DFT results

CuMg5 (P-62m, #189) / DFT-LDA / density of states within about 0.2 eV of the Fermi level 0.275 states/eV per atom
Al3As2Sb (Cmc21, #36), on the lattice of Ga3As2Sb / HSE03 / computed band gap 1.72 eV
YInS3 (Cmc21), on the lattice of ScInS3 / r2SCAN+D3(BJ) / lowest optical phonon at the zone centre (negative if imaginary) 38.00 cm⁻¹
AgCuZnSiSe4 (I-4), -1% biaxial strain in the (100) plane / r2SCAN+SOC / computed smallest direct gap 0.679 eV
H6Li2Pd (Fm-3m, #225) / PET-OMAD-S (machine-learned potential) / bulk modulus 27 GPa
HfMo2Si4Ti (Pm, #6) / PET-MAD-S 1.6 (machine-learned potential) (remark: doubtful: it relaxed to a cell whose proportions differ from the given one's by over 8%) / lowest optical phonon at the zone centre (negative if imaginary) 137.8 cm⁻¹
Cr2Zn (I4/mmm, #139) / DFT (r2SCAN) (remark: not the ground state; doubtful) / density of states within about 0.2 eV of the Fermi level 0.702 states/eV per atom / mean Fermi velocity 2.276 10⁵ m/s
O2RbSb (C2/c, #15) / DFT (PBEsol) / volume 20.7 Å³/atom
As3Ga2In2P (R3m, #160), +3% biaxial strain in the (10-10) plane, other dimensions held / DFT (PBEsol) / lowest optical phonon at the zone centre (negative if imaginary) 39.03 cm⁻¹
S5Se5Ti4Zr (P3m1, #156), on the lattice of Hf4ZrS5Se5 / HISS / computed smallest direct gap 0.746 eV
AuNiS2 (R-3m) / hybrid DFT (HSE06) / computed band gap 0.00 eV
L12 Pd3Sn (Pm-3m, #221), +0.75% biaxial strain in the (111) plane / SG4 / computed band gap 0.00 eV